compound; symmetry; case; theory; remark; magnetic moment per atom [μB per atom]; measured
SbFeO2F2; C2/c; +1% biaxial strain in the (100) plane; LDA; -; 0.00; -
LiLaVAs2; Pmmm; spins alternating (001) planes; WC; -; 0.00; -
vuorelainenite (MnV2O4); -; -; PBE; not the ground state; 1.26; saturation moment per atom 0.293 μB (spinel)
La3FeAl2O9; No. 123; under uniaxial strain of -1.5% in the [001] direction; PBE; doubtful: the k-mesh, or the interpolation on it, may be too coarse; 0.16; -
TiMo2ReS8; P3m1; -; r2SCAN+rVV10; -; 0.07; -
antiperovskite Co3InN; -; under uniaxial strain of +2% in the [111] direction; RPBE; -; 0.60; -
MgCoGeO4; No. 74; +1% biaxial (010) strain at constant perpendicular cell length; PBEsol; -; 0.00; -
WVS4; No. 187; (0001) plane strained biaxially by -3%; SCAN; -; 0.16; -
CoAg; P3m1; -0.5% biaxial strain in the (0001) plane; PBEsol; -; 0.84; -
cubic perovskite PbCrO3; No. 221; fixed PbTiO3 cell; PBEsol; -; 0.40; -
hcp Ni; P63/mmc; +3% biaxial strain in the (0001) plane, other dimensions held; rSCAN; -; 0.68; unstrained Ni (Fm-3m): saturation moment per atom 0.606 μB (at absolute zero)
CrBr2; C2/m; -; PBE+D3(BJ); not the ground state; 1.33; -